{"compound": "zinc chromite", "space_group": "I41/amd, No. 141", "method": "LDA+U", "harmonic mean of the directional hole effective masses [m_0]": 2.048, "max. atomic spin moment ms [μB]": 2.867}
{"compound": "Si6Ge5Sn", "space_group": "P3m1, No. 156", "method": "DFT (r2SCAN)", "harmonic mean of the directional hole effective masses [m_0]": 0.173}
{"compound": "Li2NbBiO6", "space_group": "R-3, No. 148", "system": "ε_biax = +1.5% in the (0001) plane", "method": "DFT (PBE)", "harmonic mean of the directional hole effective masses [m_0]": 2.341, "energy difference ΔE with respect to the unstrained lattice [meV per atom]": 2.797, "mean biaxial stress (tension positive) [GPa]": 2.806}
{"compound": "In2Ga2SSe3", "space_group": "P3m1, No. 156", "system": "ε_biax = -1% in the (0001) plane", "method": "DFT (PBEsol)", "harmonic mean of the directional hole effective masses [m_0]": 0.373}
{"compound": "Cd2ZnS2Se", "space_group": "P3m1", "system": "+2.25% biaxial strain in the (0001) plane", "method": "GLLB-SC", "harmonic mean of the directional hole effective masses [m_0]": 0.427}
{"compound": "Ba2SrZr3O9", "space_group": "P-3m1, No. 164", "method": "DFT (PBE)", "remark": "doubtful", "harmonic mean of the directional hole effective masses [m_0]": 1.248}
{"compound": "niobium oxytrichloride", "space_group": "P42/mnm, No. 136", "system": "pressure: 4.5 GPa", "method": "rev-vdW-DF2", "harmonic mean of the directional hole effective masses [m_0]": 1.171}
{"compound": "SnSi3O8", "space_group": "Pmm2, No. 25", "method": "DFT (r2SCAN)", "harmonic mean of the directional hole effective masses [m_0]": 1.380, "relative energy E_rel (reference: Immm ordering) [meV per atom]": 20.08}
{"compound": "Sn3PO4F3", "space_group": "R3, No. 146", "system": "ε_biax = +0.5% in the (0001) plane", "method": "DFT (PBE)", "remark": "doubtful", "harmonic mean of the directional hole effective masses [m_0]": 4.579}
{"compound": "AlBNAs", "space_group": "P-6m2", "system": "+0.5% biaxial strain in the (0001) plane", "method": "LDA (VWN)", "remark": "doubtful", "harmonic mean of the directional hole effective masses [m_0]": 0.952}
{"compound": "Sc2Ge2S5", "space_group": "P-3m1", "method": "GLLB-SC", "harmonic mean of the directional hole effective masses [m_0]": 0.473}
{"compound": "In2GaP3", "space_group": "P3m1", "system": "+0.5% biaxial strain in the (0001) plane", "method": "GLLB-SC", "harmonic mean of the directional hole effective masses [m_0]": 0.201}
{"compound": "KScBr4", "space_group": "Cmmm", "method": "DFT (LDA)", "harmonic mean of the directional hole effective masses [m_0]": 2.013}
{"compound": "PbZnTe2", "space_group": "P-4m2, No. 115", "method": "DFT (PBE)", "remark": "doubtful: the gap is so narrow that the bands may be inverted", "harmonic mean of the directional hole effective masses [m_0]": 0.371}
{"compound": "HfTi2SiO8", "space_group": "Pm, No. 6", "system": "under uniaxial strain of -1.5% in the [010] direction", "method": "DFT (r2SCAN)", "harmonic mean of the directional hole effective masses [m_0]": 1.935, "energy difference ΔE with respect to the unstrained lattice [meV per atom]": 2.934, "uniaxial stress (+ tensile, − compressive) [GPa]": -6.176}
{"compound": "silica", "space_group": "C2, No. 5", "system": "ε_biax = +1.5% in the (001) plane", "method": "DFT (PBE)", "remark": "doubtful", "harmonic mean of the directional hole effective masses [m_0]": 4.707}
{"compound": "Ge4SSe3", "space_group": "Pm, No. 6", "method": "DFT (LDA)", "harmonic mean of the directional hole effective masses [m_0]": 1.475}
{"compound": "GaAlP2", "space_group": "Cm, No. 8", "system": "under uniaxial strain of -1.2% in the [010] direction", "method": "DFT (PBEsol)", "harmonic mean of the directional hole effective masses [m_0]": 0.339, "energy difference ΔE with respect to the unstrained lattice [meV per atom]": 1.241, "uniaxial stress (+ tensile, − compressive) [GPa]": -1.626}
{"compound": "Ti2SSe3", "system": "2D form, in the Sn2SSe3 lattice", "method": "DFT (PBE)", "harmonic mean of the directional hole effective masses [m_0]": 0.207}
{"compound": "RbYCdN2", "space_group": "P222, No. 16", "system": "ε_biax = +2.4% in the (100) plane", "method": "DFT (PBEsol)", "remark": "doubtful: the gap is so narrow that the bands may be inverted", "harmonic mean of the directional hole effective masses [m_0]": 2.719}
{"compound": "collinsite (Ca2MgH4P2O10)", "system": "ε_biax = +2% in the (001) plane", "method": "DFT (r2SCAN)", "remark": "doubtful", "harmonic mean of the directional hole effective masses [m_0]": 3.106}
{"compound": "Mo2SSe3", "system": "2D form, -0.8% equibiaxial in-plane strain", "method": "DFT (LDA)", "harmonic mean of the directional hole effective masses [m_0]": 0.702, "energy difference ΔE with respect to the unstrained lattice [meV per atom]": 1.857, "average in-plane stress (tensile positive) [N/m]": -1.268}
{"compound": "ferroelectric orthorhombic zirconia", "method": "mBJ", "harmonic mean of the directional hole effective masses [m_0]": 2.181}
{"compound": "BaSrZr2O6", "space_group": "Pmm2, No. 25", "method": "DFT (PBEsol)", "remark": "doubtful", "harmonic mean of the directional hole effective masses [m_0]": 1.407}